First-principles data

clean Cu(100) single-crystal surface, ordered monolayer of the phosphonic acid C2H7O3P (R-PO(OH)2 → RPO3H* + ½ H2, R = ethyl) / rev-vdW-DF2 (remark: not checked against measurements; a small difference, which magnifies errors) / reaction energy per added molecule (on going from 3.94 to 4.51 per nm², negative if favourable) -2.3 eV
bare Al(111), ordered monolayer of the alkyne C20H38 (R-C≡CH → RCC* + ½ H2, R = octadecyl) / optB88-vdW on rev-vdW-DF2 geometries (remark: not checked against measurements; a thicker slab binds a little more weakly; a small difference, which magnifies errors) / reaction energy per added molecule (on going from 3.63 to 4.15 per nm², negative if favourable) -3.0 eV / reaction energy per added molecule (on going from 4.15 to 4.84 per nm², negative if favourable) -2.1 eV
pristine Ta-terminated θ-TaN (0001) surface, ordered monolayer of the thiol C4H10S (R-SH → RS* + ½ H2, R = butyl) / r²SCAN+rVV10 on rev-vdW-DF2 geometries (remark: not checked against measurements; the uncoated surface has a lower, rebuilt form; a small difference, which magnifies errors) / reaction energy per added molecule (on going from 3.84 to 4.48 per nm², negative if favourable) -3.6 eV / reaction energy per added molecule (on going from 4.48 to 5.38 per nm², negative if favourable) -1.3 eV
clean rutile TiO2(110), ordered monolayer of the thiol C11H25NS (R-SH → RS* + H*, R = 11-aminoundecyl, H* on a surface anion) / optB88-vdW on rev-vdW-DF2 geometries (remark: not checked against measurements; sensitive to the slab's thickness; a small difference, which magnifies errors; at one density or more, not every molecule is bonded to the surface; at one density or more, protons moved, so the layer isn't quite the equation's product) / reaction energy per added molecule (on going from 3.49 to 5.23 per nm², negative if favourable) -1.7 eV